Simulation summary

compound, space group, theory, remark, mixing energy relative to WInO₄ and WAlO₄ in the P3̄m1 structure [meV atom⁻¹]
tungsten aluminum indium oxide (W₂AlInO₈), No. 164, r2SCAN, doubtful: the cell and its end members may not have kept one structure, 217.4